First-principles data

ordered Ga0.25Al0.75P0.75As0.25 (space group R3m), on the lattice of GaAl3P3Sb | HSE06 | computed minimum direct energy gap 2.077 eV | directionally averaged hole effective mass (harmonic mean) 0.277 m_e | modulus of rigidity (Hill average) 48.64 GPa | Hill Young's modulus EH 116.9 GPa | C11 136.8 GPa | C12 33.06 GPa
Sr3MgO4 (space group Pm-3m) | PBEsol | E_form -2.61 eV per atom